With r2SCAN+rVV10, we obtain for a Ga atom (in CH3Ga; bonded to C, and to 3 O of the surface) of the adsorbed product of the step O-H* + O-GaMe2* → (O)2GaMe* + CH4 (earlier: GaMe3 binds at O-H and loses Me as CH4) on amorphous InGaZnO4 with 6.9 OH groups/nm² (adsorption density 0.86 nm⁻²) (remark: one small patch, and a learned potential made the glass; the surface is metastable, as it has a lower form; the product may have lower forms) an internuclear distance of the gallium-carbon bond of 1.93 Å, a shortest adsorbate–surface Ga–O distance of 1.84 Å, a distance from Ga to the farthest surface O atom bonded to it of 2.06 Å and a vertical offset Δz from the highest non-H atom of the pre-adsorption surface of 0.8 Å.

Calculations on Cl on Sb's site in zinc-blende GaSb [F-43m] (in the growth that favours it most, with chemical potentials relative to the elements of -1.89 eV for Cl and -0.42 eV for Sb) with r2SCAN+rVV10 with HSE06 band edges (remark: an unsure finite-size correction; not checked against measurements) yield a defect formation energy at the valence band maximum (q = -2) of 3.77 eV, a defect formation energy at the valence band maximum (q = -3) of 5.12 eV and a defect formation energy at the valence band maximum (q = -4) of 6.40 eV.

Calculations on *AlCl → *Al + *Cl on the mixed Al/Ni-terminated NiAl(110) surface with rev-vdW-DF2 (remark: the saddle has no imaginary mode on a rigid slab) yield a transition-state Al–Cl bond length for the bond being broken of 3.38 Å, a transition-state net Bader charge of the adsorbate of 0.01 e and a ZPE correction to Ea,fwd of -0.02 eV.

Calculations on a C atom (in a molecule with no bond to the surface; bonded to 3 H and N; one of 4 alike) of intact adsorbed Zr(NEtMe)4 on amorphous SiO2 with 4.1 Si-CH3 groups/nm² (adsorption density 0.69 nm⁻²) with HSE06 ΔSCF on r2SCAN+rVV10 geometries (remark: its lab check passed, but had no case like this; one small patch, and a learned potential made the glass) yield a BE(C 1s) relative to E_vac of the surface prior to adsorption (single-line experimental calibration) of 290.09 eV.

Calculations on bulk SnO2 (P42/mnm) in which Se substitutes for 2.08 mol% of the O (dopant density 1.1×10²¹ cm⁻³) (periodic array of neutral dopants, at the undoped r2SCAN lattice, site symmetry m, no spin-orbit coupling) with HSE06 on r2SCAN geometries (remark: not checked against measurements; another form is close in energy, and other methods may prefer it) yield a calculated mean energy of the lowest Se p level in the gap (above the valence band edge) of 0.530 eV, a calculated bottom of the lowest Se p level in the gap (above the valence band edge) of 0.52 eV, a calculated top of the lowest Se p level in the gap (above the valence band edge) of 0.56 eV, a filling of the lowest Se p level in the gap of 100 % and a share on Se of the lowest Se p level in the gap of 30 %.

With ωB97M-V//ωB97X-D3(BJ), we obtain for the gas-phase dissociation Zn(OH)(hfac) → Zn(OH) + hfac (hfac: hexafluoroacetylacetonato) (remark: not checked against measurements) a bond strength (BDE, 0 K) of 4.26 eV.

Calculations on an O atom (bonded to 4 Zn; 3.73 Å from the defect) at interstitial H (charge +1; as a hydroxyl; nearest metals Zn at 2.4 Å, Zn at 2.5 Å, Zn at 2.5 Å, Zn at 2.6 Å and Zn at 2.7 Å) in amorphous In-Zn mixed oxide with a molar In-to-Zn ratio of 1:5 with HSE06 on r2SCAN geometries (remark: such values missed their lab check; a learned potential made the glass; includes a lasting rearrangement of the glass) yield a ¹⁷O quadrupolar coupling constant C_Q of -2.37 MHz.

Calculations on the second intermediate in the aqueous cleavage of the Si-N bond of Si(NH2)3-NHSi(OH)3 (a cluster model of silicon nitride) by F⁻ (3 further explicit waters, etchant at 1 mol/L, associative path; at this point: adduct) with B3LYP-D4/C-PCM yield a Si–N distance to the leaving group of 1.754 Å, an interatomic distance between Si and F in the new bond of 1.737 Å and an angle between the newly bound group and the leaving group at the reaction center of 92 °.

Calculations on gaseous CF3SH (name: trifluoromethanethiol) with ωB97M-V//ωB97X-D3(BJ) yield a S 3p character of the excess-electron orbital in the fragmented anion of 35 %, a C 2p character of the excess-electron orbital in the fragmented anion of 35 %, a F 2p character of the excess-electron orbital in the fragmented anion of 13 %, a C 2s character of the excess-electron orbital in the fragmented anion of 10 %, a proportion of the fragmented anion's extra-electron orbital not accounted for by shells occupied in the isolated atoms of 7 % and an RMS radius of the excess-electron orbital in the fragmented anion of 1.7 Å.

With r2SCAN+rVV10//rev-vdW-DF2, we obtain for the reaction CH3NCH* → CH3N* + CH* on Si-terminated CoSi2(111) precovered with 13.5 Si per nm² (1.12 nm² cell) (remark: not checked against measurements; the surface itself rearranges) a surface reaction energy ΔE, each adsorbate in its own cell of -1.08 eV.

Calculations on the gas-phase dissociation MoCl4(OMe)⁻ → MoCl3(OMe)⁻ + Cl with ωB97M-V//ωB97X-D3(BJ) (remark: not checked against measurements; far from the other functionals) yield a D(0 K) of 3.56 eV.

With DFT-r2SCAN, we obtain for chlorine at the nitrogen position in cubic boron nitride a Q_Bader(Cl), q = +2 of -0.82 e, a Q_Bader(Cl), q = +1 of -0.81 e, a Q_Bader(Cl), q = 0 of -0.81 e, a Q_Bader(Cl), q = -1 of -0.80 e and a Q_Bader(Cl), q = -2 of -0.81 e.

Calculations on vacant O site in amorphous Ga2O3 (realization no. 4 of the 180-atom cell) with HISS + transition-state theory with r2SCAN prefactors (remark: a learned potential made the glass; not checked against measurements; corrected for the glass's own relaxation; a lower path may be missing) yield a log10 of the effective defect diffusivity in cm²/s at 100 °C, Fermi level at the conduction band minimum, including trapping at charge 0 of -39.9, a log10 of the effective defect diffusivity in cm²/s at 200 °C, Fermi level at the conduction band minimum, including trapping at charge 0 of -31.5, a log10 of the effective defect diffusivity in cm²/s at 300 °C, Fermi level at the conduction band minimum, including trapping at charge 0 of -26.0 and a log10 of the effective defect diffusivity in cm²/s at 400 °C, Fermi level at the conduction band minimum, including trapping at charge 0 of -22.1.

With DFT-PBEsol, we obtain for Rh65O35 in the amorphous state (melt-quench model) (remark: a learned potential made the glass) a closest O···O contact of 2.40 Å, a minimum O–Rh pair distance r_min of 1.87 Å and a closest Rh···Rh contact of 2.41 Å.

With HSE06 (partly with r2SCAN force constants) + T-matrix and Boltzmann transport, we obtain for carbon at the oxygen position in baddeleyite-type hafnium oxide (threefold-coordinated O site, -2 charge state, free-carrier scattering neglected, defect concentration 1×10²⁰ cm⁻³) (remark: the same calculation in r2SCAN missed its lab check on dopants that give free carriers; the defect's scattering is probably a little low; the host's anharmonic force constants fit less well than usual) an average inverse phonon lifetime due to defects at 1.5 THz of 3.4 ns⁻¹, an average inverse phonon lifetime due to defects at 2 THz of 18 ns⁻¹, an average inverse phonon lifetime due to defects at 3 THz of 69 ns⁻¹, an average inverse phonon lifetime due to defects at 4 THz of 55 ns⁻¹, an average inverse phonon lifetime due to defects at 6 THz of 66 ns⁻¹ and an average inverse phonon lifetime due to defects at 8 THz of 91 ns⁻¹.

With DD-r2SCAN, we obtain for Pd on Al's site in α-Al2O3 [R-3c] (net spin 1 μB at charge 0 and 2 μB at charge -1) (remark: such values missed their lab check) a lattice relaxation energy in charge state 0, starting from the relaxed structure of charge state -1 of 1.47 eV, a HR factor, q = 0, starting at the q = -1 geometry of 22, an effective vibrational energy ħΩ of the charge 0 state along the 0/-1 configuration coordinate of 60 meV, a lattice relaxation energy in charge state -1, starting from the relaxed structure of charge state 0 of 1.61 eV, a HR factor, q = -1, starting at the q = 0 geometry of 25 and an effective vibrational energy ħΩ of the charge -1 state along the 0/-1 configuration coordinate of 57 meV.